Simulation summary

When TiNiPt<sub>2</sub>AlGa (space group Pmm2) (Pmm2 chemical order, 100% hetero-pairs) is calculated with HSE06 (remark: doubtful: it includes the strain energy of another functional's geometry), the energy relative to the Pmm2 order with 0% unlike pairs is -9.313 meV/atom.
We ran SG4 on Nb<sub>2</sub>WReS<sub>8</sub> (space group Pm) (remark: doubtful: it includes the strain energy of another functional's geometry) and found that its energy relative to the Pmm2 order with 0% unlike pairs is -108.8 meV/atom.